Relaxed structures from a DFT study of interstitial O near the interface of SiO2 on the polar faces of Al0.25Ga0.75N

They can include metastable forms and reference structures, such as a clean host or a free molecule. Learned potentials proposed many of the starting structures, and made any amorphous part.

A periodic cell (Al40Ga118H12N150O147Si66, charge -2), relaxed in HSE06:
533
Lattice="11.0371 11.4701 0 -11.9201 11.4701 0 0.8757 -0.6175 24.9292" pbc="T T T"
N -9.129 8.885 0.448
N 2.306 8.862 0.448
N -2.963 7.224 0.499
N -6.842 11.114 0.614
N 4.651 11.093 0.587
N -3.351 18.659 0.619
N -2.053 4.173 0.692
N 0.174 6.466 0.732
N -6.025 7.969 0.72
N 5.443 7.975 0.706
N 2.895 17.217 0.732
N 3.321 5.75 0.779
N -0.72 9.606 0.843
N -3.691 10.387 0.842
N -2.423 15.668 0.831
N 5.825 16.378 0.753
N -0.223 17.962 0.753
N -1.08 1.141 0.945
N 1.07 3.424 0.876
N 7.818 10.316 0.87
N -9.978 11.935 0.86
N 1.447 11.91 0.875
N -1.54 12.656 0.948
N -4.66 13.442 0.871
N 6.812 13.378 0.864
N -7.737 14.217 0.926
N 0.641 14.896 0.884
N -1.102 21.066 0.874
N 3.723 14.182 0.955
Ga -3.424 5.432 1.244
Ga -1.163 7.747 1.239
Ga -7.36 9.343 1.234
Ga 4.128 9.324 1.203
N -5.597 16.517 1.226
Ga 1.94 7.056 1.284
Ga 7.273 8.493 1.298
Ga -4.235 8.569 1.318
Al -10.375 10.107 1.287
Al 1.067 10.092 1.287
Ga 6.394 11.545 1.341
Ga 3.325 12.334 1.306
Ga -8.135 12.385 1.342
Ga 1.524 18.551 1.281
Ga -1.594 19.214 1.277
Ga -2.439 2.4 1.405
Ga -0.302 4.715 1.355
Al -6.424 6.197 1.388
Al -1.982 10.908 1.435
Al 9.513 10.859 1.44
Ga -5.111 11.632 1.355
Ga 2.39 15.47 1.437
Ga -0.686 16.221 1.411
Ga -3.81 16.934 1.366
Al 0.62 1.677 1.45
Ga 2.832 4.005 1.461
Al 5.044 6.256 1.461
Al 0.167 13.162 1.469
Ga -2.881 13.922 1.474
Ga 5.5 14.647 1.502
Ga -5.967 14.747 1.452
N -3.421 5.476 3.24
N -1.19 7.751 3.217
N -7.343 9.262 3.235
N 4.117 9.27 3.226
N -10.337 10.02 3.21
N 1.115 10.011 3.206
N 0.649 1.667 3.32
N -0.293 4.714 3.3
N -6.442 6.245 3.288
N 1.969 7.046 3.274
N -4.294 8.52 3.263
N 7.181 8.505 3.286
N -2.014 10.826 3.312
N 9.472 10.815 3.322
N -5.121 11.592 3.307
N 6.356 11.579 3.302
N -8.171 12.361 3.302
N 3.302 12.354 3.287
N 0.208 13.144 3.337
N 1.573 18.518 3.277
N -1.595 19.23 3.264
N -2.483 2.426 3.352
N 2.828 4.027 3.389
N 4.965 6.311 3.367
N -2.917 13.905 3.408
N -5.999 14.663 3.418
N 5.496 14.694 3.414
N 2.405 15.495 3.374
N -0.688 16.195 3.35
N -3.781 16.961 3.373
Al -5.577 16.485 3.777
Ga -1.131 1.14 3.923
Ga 1.052 3.457 3.948
Ga -2.07 4.229 3.922
Al -5.134 4.996 3.917
Al 3.266 5.79 3.94
Ga 0.176 6.509 3.878
Ga -2.947 7.249 3.89
Al -6.031 8.018 3.865
Al 5.44 8.039 3.895
Al -9.065 8.791 3.894
Al 2.403 8.788 3.885
Ga -0.681 9.53 3.861
Ga -3.799 10.312 3.916
Ga 7.682 10.285 3.912
Ga 4.593 11.047 3.911
Ga -6.878 11.058 3.921
Ga -9.944 11.83 3.88
Ga 1.528 11.825 3.877
Ga -1.572 12.622 3.949
Ga 3.707 14.147 3.948
Al 2.848 17.247 3.919
Ga -0.24 17.991 3.91
Ga -3.368 18.735 3.938
Ga -1.102 21.003 3.874
Ga -4.697 13.383 3.985
Ga 6.792 13.355 3.964
Ga -7.761 14.16 3.96
Ga 0.629 14.931 3.971
Ga -2.474 15.712 3.984
N 3.231 5.776 5.84
N -2.941 7.265 5.846
N -6.045 8.046 5.778
N 5.433 8.065 5.808
N 2.415 8.761 5.819
N -0.69 9.532 5.813
N -9.963 11.832 5.827
N 1.512 11.831 5.828
N -5.579 16.466 5.775
N 5.9 16.46 5.814
N 2.81 17.245 5.825
N 1.982 20.23 5.825
N -1.12 21.006 5.828
N 1.005 3.46 5.881
N -2.025 4.23 5.872
N 0.194 6.471 5.856
N -3.839 10.331 5.877
N 7.642 10.333 5.881
N -6.862 11.031 5.888
N 4.612 11.032 5.885
N -1.577 12.599 5.887
N 9.896 12.6 5.864
N -4.707 13.329 5.926
N 6.765 13.326 5.903
N -7.793 14.141 5.902
N 3.689 14.138 5.891
N 0.578 14.931 5.904
N -2.443 15.697 5.928
N -0.231 17.944 5.886
N -3.371 18.752 5.896
Al -0.283 4.713 6.448
Al 1.936 7.004 6.428
Al -7.317 9.276 6.446
Ga 9.448 10.797 6.447
Ga 8.556 13.88 6.449
Al 1.504 18.472 6.437
Ga 0.632 1.638 6.469
Ga 2.791 3.977 6.455
Ga -3.384 5.48 6.507
Ga -6.449 6.266 6.494
Ga 5.038 6.26 6.468
Ga -1.162 7.763 6.455
Ga -4.287 8.528 6.489
Ga 7.193 8.531 6.509
Al 4.156 9.277 6.455
Ga 1.069 10.054 6.454
Ga -2.03 10.799 6.451
Al -5.138 11.582 6.486
Al 6.339 11.572 6.479
Ga -8.204 12.334 6.478
Ga 3.273 12.328 6.478
Ga 0.196 13.112 6.489
Ga -2.919 13.888 6.476
Ga -6.002 14.699 6.467
Ga 5.472 14.672 6.481
Ga 2.358 15.447 6.468
Al -0.712 16.187 6.486
Ga -3.836 16.951 6.5
Ga -1.593 19.237 6.483
Ga 0.633 21.527 6.461
N -0.288 4.676 8.334
N 1.932 6.977 8.334
N 1.498 18.439 8.341
N 0.66 1.585 8.415
N 2.814 3.928 8.391
N -1.192 7.782 8.404
N -7.285 9.242 8.358
N 4.184 9.246 8.368
N -10.4 10.108 8.427
N 1.073 10.111 8.423
N -2.028 10.775 8.388
N 9.451 10.773 8.388
N -5.15 11.587 8.383
N 6.325 11.587 8.379
N -8.238 12.365 8.432
N 3.238 12.365 8.434
N 0.222 13.064 8.436
N -2.931 13.867 8.399
N 8.543 13.86 8.37
N -6.044 14.714 8.436
N 5.431 14.706 8.437
N 2.374 15.4 8.405
N -0.723 16.151 8.374
N -1.624 19.252 8.433
N -3.435 5.451 8.46
N -6.406 6.255 8.489
N 5.072 6.256 8.485
N -4.334 8.49 8.455
N 7.143 8.493 8.477
N -3.874 16.923 8.474
Ga 0.122 6.469 8.935
Ga 2.389 8.777 8.909
Al -7.791 14.158 8.925
Al 3.681 14.154 8.935
Ga 1.953 20.243 8.903
Ga 1.041 3.396 9.028
Ga -2.055 4.169 9.003
Ga 3.291 5.694 9.011
Ga -3.811 10.292 8.992
Ga 7.667 10.291 8.998
Ga -6.911 11.052 9.017
Ga 4.567 11.052 9.024
Ga -1.6 12.582 8.974
Ga 9.879 12.577 8.964
Ga -4.708 13.394 9.014
Ga 6.772 13.385 9.011
Ga -2.497 15.652 9.043
Ga 2.847 17.164 9.029
Ga -0.315 17.943 8.973
Ga -2.955 7.246 9.089
Al -6.047 8.014 9.137
Al 5.428 8.012 9.141
Ga -0.691 9.546 9.075
Al -9.951 11.851 9.051
Al 1.525 11.853 9.057
Ga 0.593 14.877 9.069
Al -5.59 16.434 9.13
Al 5.886 16.428 9.121
Ga -3.396 18.715 9.108
Ga -1.129 21.016 9.087
N 2.36 8.694 10.841
N -7.83 14.199 10.761
N 3.642 14.199 10.769
N 1.926 20.162 10.828
N -2.045 4.099 10.912
N 0.158 6.484 10.864
N -3.78 10.286 10.908
N 7.696 10.292 10.915
N -1.618 12.584 10.873
N 9.859 12.584 10.866
N -0.279 17.962 10.906
N 0.99 3.305 10.973
N 3.202 5.723 10.994
N -2.937 7.234 11.028
N -6.949 11.021 11.002
N 4.528 11.021 11.01
N -9.921 11.863 11.004
N 1.555 11.864 11.012
N -4.673 13.382 10.969
N 6.807 13.382 10.965
N 0.537 14.792 11.025
N -2.487 15.579 10.966
N 2.768 17.196 11.011
N -3.379 18.712 11.049
Al 1.882 6.956 11.145
N -6.134 8.07 11.13
N 5.338 8.072 11.138
N -0.645 9.574 11.076
N -5.606 16.402 11.098
N 5.872 16.397 11.08
N -1.084 21.047 11.089
Al 1.446 18.433 11.168
Ga -0.281 4.665 11.508
Ga -2.043 10.827 11.531
Ga 9.434 10.826 11.533
Ga -5.127 11.577 11.501
Ga 6.351 11.576 11.509
Ga -8.108 12.479 11.507
Ga 3.368 12.475 11.517
Al -2.904 13.83 11.548
Al 8.578 13.833 11.532
Al 0.546 1.535 11.552
Ga 2.75 3.893 11.625
Ga -3.32 5.399 11.635
Al -7.533 9.331 11.627
Al 3.943 9.329 11.643
Ga -10.293 10.049 11.571
Ga 1.181 10.051 11.574
Al 0.101 13.006 11.567
Ga 5.373 14.547 11.555
Ga -6.105 14.552 11.562
Ga 2.31 15.366 11.646
Ga -0.736 16.161 11.609
Ga -1.145 7.733 11.733
Ga -4.258 8.53 11.652
Ga 7.215 8.534 11.666
Ga -3.766 16.884 11.692
Ga 4.964 6.208 11.794
Ga 4.534 17.677 11.79
Ga -1.593 19.208 11.775
O -6.898 13.407 13.008
O 4.57 13.4 13.007
H 2.801 3.775 13.146
O -8.84 9.7 13.077
O 2.658 9.704 13.108
O 0.209 0.933 13.163
O -0.236 12.378 13.166
O -2.654 13.523 13.23
O 8.846 13.576 13.221
H 2.387 15.262 13.167
O -0.14 5.093 13.256
H -0.952 7.826 13.256
O -5.013 11.346 13.266
O 6.475 11.398 13.281
O -0.64 16.695 13.338
H -1.438 19.342 13.303
O -2.83 5.214 13.357
O -3.966 8.867 13.423
O 7.487 8.906 13.434
O -3.294 16.79 13.423
O 4.911 5.989 13.612
O 4.536 17.445 13.614
O -2.419 10.982 13.708
O 9.055 11.013 13.694
Si -1.655 12.495 13.946
Si 9.822 12.517 13.927
Si -4.003 10.357 14.005
Si 7.468 10.392 14.018
Si -1.448 5.173 14.173
Si -1.944 16.696 14.296
O 2.773 19.057 14.542
O 3.174 7.605 14.609
Si -8.552 9.163 14.632
Si -6.796 13.647 14.634
Si 4.687 13.656 14.626
Si 2.96 9.192 14.674
O -5.612 14.746 14.839
O 5.874 14.781 14.768
O -7.15 9.892 14.895
O 4.375 9.908 14.914
Si 3.66 17.745 14.932
Si 4.063 6.274 14.952
O -8.279 14.083 15.117
O 3.216 14.1 15.129
O -1.857 15.312 15.129
O -1.399 3.929 15.198
O 2.926 5.132 15.208
O -1.437 6.468 15.176
O 2.527 16.612 15.208
O -0.92 1.39 15.473
O -4.608 10.396 15.512
O 6.887 10.444 15.538
O -6.438 12.347 15.505
O 5.066 12.383 15.527
O -1.323 12.833 15.484
O -1.945 17.828 15.47
O 1.066 3.159 15.609
O 0.644 14.653 15.639
O 1.303 20.848 15.707
Si 2.6 3.655 15.777
O 1.842 9.482 15.809
Si -6.162 10.795 15.798
Si 5.329 10.825 15.839
Si 2.177 15.145 15.797
O -3.788 5.485 15.876
O -4.31 16.901 15.935
Si -0.484 2.884 15.984
Si -0.921 14.349 15.984
Si 6.614 15.447 16.057
Si -4.914 15.41 16.165
O -6.494 6.502 16.317
O 4.935 6.478 16.325
Si -2.592 6.553 16.282
O -2.909 8.141 16.517
O -1.171 20.885 16.546
O -0.619 9.532 16.611
Si -3.144 17.89 16.584
O 8.462 8.045 16.683
O 7.627 14.389 16.733
O -3.873 14.382 16.842
Si 0.361 20.636 17.036
Si 0.909 9.311 17.143
O 5.414 15.655 17.127
O -6.157 15.616 17.188
Si -2.063 9.271 17.326
O -6.606 10.432 17.293
O 4.845 10.484 17.332
O 2.811 3.666 17.356
Si 9.346 9.203 17.369
O 2.451 15.193 17.365
O -1.333 14.483 17.543
O -0.92 2.99 17.551
O -2.962 10.586 17.589
O 8.522 10.59 17.623
Si 5.08 17.149 17.649
Si 5.461 5.67 17.683
O -2.079 6.056 17.734
O 0.533 19.193 17.784
O 1.042 7.862 17.903
O -2.808 17.347 18.035
Si -2.469 2.865 18.062
O -10.23 10.308 18.097
Si -2.862 14.345 18.132
O 1.34 10.474 18.207
O -4.62 6.17 18.484
O 6.73 6.2 18.511
Si 2.986 4.502 18.704
O 4.192 5.556 18.674
Si 2.612 15.996 18.735
O 3.878 17.014 18.706
O -1.632 8.815 18.823
Si -6.599 10.966 18.811
O -2.932 12.879 18.803
O 8.396 12.939 18.824
Si -3.11 5.669 18.922
Si 4.865 10.937 18.883
Si -3.504 11.404 18.904
Si 7.96 11.394 18.931
O -7.512 12.311 18.919
O -2.067 20.29 18.856
O 1.676 5.422 18.959
O 1.319 16.917 19.001
O -2.962 4.055 19.065
O -5.088 11.411 19.092
O 3.975 12.284 19.068
O 6.384 11.342 19.152
Si 0.863 18.455 19.219
Si 1.326 6.973 19.26
O -3.341 15.356 19.265
Si -3.904 16.933 19.403
O 1.882 1.067 19.48
Si -10.39 10.963 19.569
O -7.079 9.716 19.73
Si 1.157 11.004 19.744
O 3.29 3.304 19.752
O 4.359 9.673 19.779
Si -8.583 13.158 19.811
O 2.875 14.802 19.776
O 2.117 19.263 19.852
O 2.579 7.675 19.998
O 1.625 12.529 20
Si -1.6 9.763 20.147
O -0.39 10.823 20.139
O 11.078 10.814 20.124
Si 3.098 13.235 20.061
Si 9.868 9.755 20.179
O -2.938 10.637 20.219
O -2.614 6.396 20.274
O 0.046 6.84 20.263
O 8.56 10.683 20.251
O -0.367 18.38 20.261
O -3.039 17.893 20.441
Si -8.288 9.072 20.607
O -9.424 10.23 20.638
O -5.065 16.42 20.639
Si 3.197 8.999 20.693
O 2.012 10.097 20.763
Si -1.345 7.065 21.038
Si -1.75 18.554 21.103
O -1.495 8.656 21.294
O -8.205 12.853 21.332
O -1.937 20.159 21.35
O 3.908 13.308 21.452
Ga -5.555 15.351 21.897
O -5.73 13.554 22.028
O -7.891 8.587 22.111
O -6.327 11.048 22.098
O 5.356 11.205 22.122
O 3.591 8.604 22.22
Si -6.929 12.517 22.233
O -1.411 6.455 22.564
Si 4.794 12.617 22.593
O -1.623 17.973 22.625
O 6.107 8.621 23.172
O -5.307 8.682 23.213
O 4.961 15.727 23.226
O 0.012 4.302 23.295
O 1.526 7.333 23.293
O 2.374 16.282 23.329
O 1.123 18.87 23.313
O -1.219 1.905 23.406
O -2.684 4.053 23.383
O 2.796 4.72 23.405
O -4.041 6.314 23.428
O 5.975 13.422 23.363
O -6.555 15.516 23.413
O -0.193 15.646 23.429
O -4.523 17.696 23.398
O 4.751 6.555 23.546
Ga 6.091 10.355 23.519
O 7.853 10.781 23.544
O 1.067 12.378 23.537
O -1.823 13.58 23.495
Si 2.315 19.896 23.516
O 1.558 0.893 23.552
O -2.695 8.408 23.583
Si 2.684 8.396 23.564
O -9.278 9.96 23.622
Ga -5.522 10.416 23.561
O -1.207 10.507 23.589
O -3.784 10.973 23.581
O 4.278 18.139 23.572
Ga 1.224 5.575 23.71
Si -2.499 6.824 23.699
O 8.787 8.141 23.71
O 2.021 9.895 23.668
O 10.393 10.268 23.676
O 3.653 12.166 23.724
O -7.741 12.313 23.699
Ga 6.596 15.18 23.729
O -2.804 16.13 23.727
Ga 0.795 17.121 23.71
Si -2.888 17.879 23.719
Si -1.241 3.453 23.803
Si 6.219 7.219 23.847
Ga -0.187 0.531 23.892
Si 4.258 5.061 23.923
Si -5.292 7.28 23.878
Ga -0.705 12.217 23.896
Si 3.814 16.602 23.858
Si 8.924 9.691 24.006
Si -2.643 9.949 24
Si 2.251 11.449 24.047
Si -9.118 11.507 24.034
Si -1.593 15.108 23.965
H 1.978 2.797 24.782
H 0.113 9.077 24.753
H 7.66 12.734 24.77
H -3.726 12.827 24.779
H -6.87 13.667 24.84
H 1.504 14.296 24.789
H -0.309 20.518 24.782
H 4.689 13.598 24.87
